Computed values

| compound | space group | case | theory | incompressibility [GPa] |
|---|---|---|---|---|
| Fe4CoPd2Ni | I4/mmm | - | r2SCAN meta-GGA | 174 |
| Mo3Al4 | I4/mmm | - | PET-OMAD-S (machine-learned potential) | 157 |
| Co2Pd5Cu | I4/mmm | - | MACE-MPA-0 (machine-learned potential) | 154 |
| Cu2CdSnTe4 | Aem2 | - | PET-MAD-S 1.6 (machine-learned potential) | 44 |
| CuRuFeAl | F-43m | - | MACE-MPA-0 (machine-learned potential) | 168 |
| Co2Pt7 | P-31m | - | MACE-MPA-0 (machine-learned potential) | 254 |
| VTaS4 | P-1 | - | MACE-MPA-0 (machine-learned potential) | 57 |
| Hf8Si | I4/mmm | - | MACE-MPA-0 (machine-learned potential) | 122 |
| Pb2LaTaO6 | R-3 | - | DFT (PBEsol) | 105 |
| InAl4P4N | Imm2 | - | DFT (PBEsol) | 95 |
| Sc5Bi4S | I4/mmm | - | PET-OMat-S (machine-learned potential) | 59 |
| LaHg2Cd | Fm-3m | with the lattice vectors of LaHg2Tl | r2SCAN meta-GGA | 46 |